DFT results

When Sb at the Se position (site 4 of 6) in a sheet of Hf4S4Se6Zr (x_Sb = 16.7%) is calculated with r²SCAN+rVV10, the workfunction is 5.8 eV.
We ran LDA on a (010)-oriented surface of Ba2Cu3O5 [Immm, No. 71] (7.9 Å thick film) and found that its workfunction is 4.1 eV.
When the (10-10) surface of V2W7 [P-3m1] (15.2 Å film) is calculated with HSEsol, the workfunction is 4.3 eV.
We ran r²SCAN+rVV10 on a (100)-oriented surface of CoMoRh2 [I4/mmm, No. 139] (5.6 Å thick film) and found that its workfunction is 4.8 eV.
When a (010)-oriented surface of Ga5Rh6Sc [Cmmm, No. 65] (6.4 Å thick film) is calculated with optB88-vdW, the workfunction is 5.0 eV.
When a (0001)-oriented surface of Rh3Ta [P63/mmc, No. 194] (11.0 Å thick film) is calculated with HSE06, the workfunction is 4.7 eV.
When a (100)-oriented surface of Ir8Rh [I4/mmm, No. 139] (16.2 Å thick film) is calculated with r²SCAN+SOC, the workfunction is 4.9 eV.
When a (010)-oriented surface of Co3NiPd [Cmcm, No. 63] (11.2 Å thick film) is calculated with r²SCAN+rVV10, the workfunction is 4.5 eV.
When a (110)-oriented surface of FeGaMnV [F-43m, No. 216] (6.0 Å thick film) is calculated with BEEF-vdW (remark: doubtful), the workfunction is 4.7 eV.
We ran HSE12s on a (101)-oriented surface of Ba2CaCu2O6Zn [P4/mmm, No. 123] (11.0 Å thick film) (remark: doubtful) and found that its workfunction is 3.3 eV.
When a (010)-oriented surface of GeNiTi [Pnma, No. 62] (5.6 Å thick film) is calculated with r²SCAN, the workfunction is 4.6 eV.
We ran r²SCAN+D3(BJ) on the (110) surface of Ti4Nb3 [I4/mmm] (11.5 Å film) and found that its workfunction is 4.6 eV.
We ran LDA on the (100) surface of Sr2NbO4 [I4/mmm] (10.0 Å film) and found that its workfunction is 2.3 eV.
We ran AM05 on a (110) surface slab of Au4MnY (~8 Å thick, outermost Au replaced by Ag) and found that its workfunction is 3.7 eV.
When Bi at the Se position (site 1 of 2) in a sheet of Sb2Se3 (sublattice concentration 1/18) is calculated with GGA-PBEsol (remark: doubtful: the result may have an error that comes from the set-up or the analysis), the workfunction is 4.4 eV.
We ran HSE06 on a (100)-oriented surface of InPSr [Pnma, No. 62] (7.4 Å thick film) (remark: doubtful: this k-mesh is coarse for a metal) and found that its workfunction is 3.6 eV.
We ran MGGAC on a (001)-oriented surface of RhRu5 [C2/m, No. 12] (8.5 Å thick film) and found that its workfunction is 5.0 eV.
When a (001) film of Au2Ga5 (about 10 Å thick (on the ordered crystal's own axes), with Cu for the outermost Au) is calculated with LDA, the workfunction is 4.4 eV.
We ran r²SCAN+SOC on a (10-10)-oriented surface of AlPdY4Zn2 [R-3m, No. 166] (5.7 Å thick film) and found that its workfunction is 3.2 eV.
We ran HSE06 on a (001)-oriented surface of rocksalt NTh [Fm-3m, No. 225] (12.8 Å thick film) and found that its workfunction is 1.7 eV. In the lab, NTh (Fm-3m) shows a work function of 3.1 eV.
When a (101)-oriented surface of Ba2LaRh [P4/nmm, No. 129] (8.0 Å thick film) is calculated with HSE12s, the workfunction is 2.4 eV.
When the (010) surface of Ti2IrSi2 [C2/m] (7.7 Å film) is calculated with r²SCAN+SOC, the workfunction is 4.6 eV.
When the (100) surface of Hf2Ni2Sn [P42/mnm] (14.0 Å film) is calculated with GGA-PBEsol, the workfunction is 3.9 eV.
We ran HSE06 on a (110)-oriented surface of InPt2Sc [P4/mmm, No. 123] (12.1 Å thick film) and found that its workfunction is 4.3 eV.
When a (110) surface slab of Rh8Ti (approximately 11 Å thick, {100} in cubic notation) is calculated with BLYP, the workfunction is 4.6 eV.
We ran r²SCAN on a (10-11)-oriented surface of GaMg2 [P63/mmc, No. 194] (10.6 Å thick film) and found that its workfunction is 3.9 eV.
We ran GGA-PBEsol on a (110)-oriented surface of AlMgNiPt [F-43m, No. 216] (4.3 Å thick film) and found that its workfunction is 4.1 eV.
We ran optPBE-vdW on a (100)-oriented surface of CuGaPt4 [C2/m, No. 12] (11.0 Å thick film) and found that its workfunction is 5.8 eV.
We ran vdW-DF-cx on a (100)-oriented surface of Co4Ni3 [Immm, No. 71] (3.6 Å thick film) and found that its workfunction is 4.0 eV.
When a (110)-oriented surface of HfS [I41md, No. 109] (17.9 Å thick film) is calculated with LDA, the workfunction is 3.0 eV.
When a (100)-oriented surface of CuPt4Sn [C2/m, No. 12] (8.8 Å thick film) is calculated with BEEF-vdW, the workfunction is 5.3 eV.
We ran r²SCAN on a (100)-oriented surface of Ag2LaZn2 [I4/mmm, No. 139] (6.4 Å thick film) and found that its workfunction is 3.4 eV.